First-principles data

compound; symmetry; case; functional; result
trigonal Te; P3121; -1% biaxial strain in the (0001) plane; PET-MAD-S 1.6 (machine-learned potential); "strain energy Es 0.449 meV atom⁻¹; average in-plane stress (σxx + σyy)/2 (tensile > 0) -0.210 GPa"
GeMg₂N₄Si; Pc, no. 7; uniaxial [001] strain of +1.5%, laterally clamped; SevenNet-l3i5 (machine-learned potential); "strain energy Es 2.190 meV atom⁻¹; uniaxial stress σ (positive in tension) 4.041 GPa"